{"formula": "Co2Cu", "sg": "P2/m", "xc": "PET-OMat-S (machine-learned potential)", "formation energy [eV per atom]": 0.13}
{"formula": "HfZrGe2S2", "sg": "P4mm, No. 99", "case": "Br replacing S (BrS) (next to 4 Hf and 1 Zr), substitution level 1/8", "xc": "SCAN", "remark": "doubtful: it includes the strain energy of another functional's geometry", "substitution energy [eV]": 1.79}
{"formula": "TaGe2 (0001)", "sg": "P6222, No. 180", "case": "slab thickness = 11.2 Å", "xc": "PET-OMAD-S (machine-learned potential)", "γ_surf [J/m^2]": 1.71}
{"formula": "Sn3Ge5S4Se4", "sg": "Pm", "xc": "GLLB-SC", "remark": "doubtful: differences from other cells or methods may come from unequal k-meshes, smearings or other settings", "directionally averaged hole effective mass (harmonic mean) [m_e]": 0.655}
{"formula": "HfC", "sg": "P63mc, No. 186", "case": "P replacing C (PC) (site 2 of 2), substitution level 1/16", "xc": "RPBE", "theoretical widest band gap in the vicinity of the Fermi level [eV]": 0.594, "theoretical energy gap between occupied and unoccupied states [eV]": 0.000}
{"formula": "Sr5CaNb2O8", "sg": "I4/mmm, No. 139", "xc": "GGA-PBEsol", "theoretical VBM–CBM gap [eV]": 0.00}
{"formula": "RuNi3", "sg": "Pmmn", "case": "(100) surface, 4.1 Å film", "xc": "GGA-PBEsol", "γ_surf [J/m^2]": 2.32}
{"formula": "LuN (001)", "sg": "Fm-3m, No. 225", "case": "slab thickness = 9.4 Å", "xc": "GGA-PBE", "remark": "doubtful: it includes the strain energy of another functional's geometry", "γ_surf [J/m^2]": 1.15}
{"formula": "ordered SnS1.5Se0.5", "sg": "P3m1, No. 156", "xc": "PBE+D3(BJ)", "theoretical widest band gap in the vicinity of the Fermi level [eV]": 0.612, "theoretical energy gap between occupied and unoccupied states [eV]": 0.612}
{"formula": "ordered CdS0.5Se0.5", "sg": "R3m, No. 160", "xc": "GGA-PBE", "theoretical smallest direct gap [eV]": 0.742}
{"formula": "HfTiN", "sg": "Pmn21, No. 31", "xc": "PBE+rVV10L", "density of electronic states g(E) within roughly 0.2 eV on either side of the Fermi level [states/eV per atom]": 0.467}
{"formula": "SnPbTe2", "sg": "R-3m, No. 166", "case": "Se replacing Te (SeTe), substitution level 1/14", "xc": "GGA-PBEsol", "substitution energy [eV]": -0.23}
{"formula": "Mn2NiO3", "sg": "P-3m1, No. 164", "xc": "GGA-PBEsol", "density of electronic states g(E) within roughly 0.2 eV on either side of the Fermi level [states/eV per atom]": 1.037, "spin polarization P close to the Fermi level [%]": -30.89, "max. atomic spin moment ms [Bohr magnetons]": 3.766}
{"formula": "MgCdSSe", "sg": "P3m1", "case": "(11-20) surface, 6.3 Å film", "xc": "HSE06@PBE", "ionization potential (IP) [eV]": 6.79}
{"formula": "In4AlP4Sb", "sg": "Cm", "case": "(010) surface, 4.2 Å film", "xc": "GGA-PBEsol", "electron affinity χ [eV]": 3.58}
{"formula": "VSnO4 (100)", "sg": "Cmmm, No. 65", "case": "slab thickness = 9.7 Å", "xc": "SevenNet-l3i5 (machine-learned potential)", "γ_surf [J/m^2]": 1.14}
{"formula": "TiMo3S8", "sg": "P-6m2", "case": "neutral Mo vacancy (site 1 of 2), 36-atom cell", "xc": "DFT-LDA", "density of electronic states g(E) within roughly 0.4 eV on either side of the Fermi level [states/eV per atom]": 0.368}
{"formula": "TaNb2CN2", "sg": "P-6m2, No. 187", "case": "neutral missing Nb atom (VNb), biaxially strained by +1.5% in the (0001) plane (ordered-cell indices), supercell of 24 atoms, chemical potentials of the pure elements", "xc": "GGA-PBEsol", "E_form [eV]": 4.33}
{"formula": "In2AlBP4", "sg": "Cm", "xc": "GGA-PBEsol", "formation energy [eV per atom]": -0.11}
{"formula": "PtTe (10-11)", "sg": "R-3m, No. 166", "case": "slab thickness = 10.1 Å", "xc": "GGA-PBEsol", "avg. NN distance rNN [Å]": 2.569, "film thickness measured between the outermost atomic centers [Å]": 10.59, "minimum atomic pair distance r_min [Å]": 2.558}
{"formula": "ordered Si0.25Ge0.75", "sg": "P3m1, No. 156", "xc": "GGA-PBE", "ΔE_mix vs. P63/mmc Si and P63/mmc Ge [meV atom⁻¹]": 20.02}
{"formula": "Hf4Ni4PbSi3", "sg": "P-43m, No. 215", "case": "neutral Ni antisite on the Hf site (NiHf) (site 2 of 2), 24-atom host supercell", "xc": "GGA-PBEsol", "mean outward displacement of first-shell atoms from the defect site [Å]": -0.016, "displacement d_max of the most displaced host atom [Å]": 0.122}
{"formula": "W2CoB2", "sg": "Immm", "case": "(100) surface, 9.5 Å film", "xc": "RPBE", "E_vac − EF [eV]": 4.39}
{"formula": "ordered Ga0.8Al0.2Sb (11-20)", "sg": "R3m, No. 160", "case": "slab thickness = 8.7 Å", "xc": "r2SCAN+D3(BJ)+SOC", "remark": "doubtful: it includes the strain energy of another functional's geometry", "γ_surf [J/m^2]": 0.69}
{"formula": "TaW2 (10-10)", "sg": "P-3m1, No. 164", "case": "slab thickness = 11.8 Å", "xc": "revPBE", "E_vac − EF [eV]": 4.09}
{"formula": "Ca2SiCO6", "sg": "R32, No. 155", "xc": "MACE-MPA-0 (machine-learned potential)", "arithmetic mean of the Voigt and Reuss shear moduli [GPa]": 27.78, "VRH-averaged elastic modulus E [GPa]": 72.97, "frequency of the highest optical mode at Γ in the computed cell [1/cm]": 1334, "formation energy referenced to the R-3c phases of CaCO3 and CaSiO3 [meV atom⁻¹]": 39.81, "Poisson's ratio (Hill)": 0.313, "polycrystalline P-wave velocity [km/s]": 6.215}
{"formula": "alpha-WB", "sg": "I41/amd", "case": "(110) surface, 6.6 Å film", "xc": "GGA-PBEsol", "γ_surf [J/m^2]": 2.68}
{"formula": "LaMn2Si2 (101)", "sg": "I4/mmm, No. 139", "case": "slab thickness = 7.5 Å", "xc": "GGA-PBE", "avg. NN distance rNN [Å]": 2.472, "film thickness measured between the outermost atomic centers [Å]": 6.196, "minimum atomic pair distance r_min [Å]": 2.299}
{"formula": "fluorite-type CoSi2 (110)", "sg": "Fm-3m, No. 225", "case": "slab thickness = 7.5 Å", "xc": "GGA-PBE", "E_vac − EF [eV]": 5.02, "measured": "CoSi2 (Fm-3m): work function 4.4 eV"}
{"formula": "SnGe3", "sg": "C2/m", "case": "(001) surface, 7.2 Å film, hydrogen-capped", "xc": "PBE+D3(BJ)", "ionization potential (IP) [eV]": 4.88}
{"formula": "CdMg₂O₄Zn", "sg": "Pmm2, no. 25", "case": "substitutional B on the Zn site, substitution level 1/4", "xc": "PET-OMat-S+D3(BJ) (machine-learned potential)", "substitution energy [eV]": 0.28}
{"formula": "LiGaO2", "sg": "P4/mmm", "case": "(110) surface, 8.5 Å film", "xc": "GGA-PBE", "ionization potential (IP) [eV]": 5.70}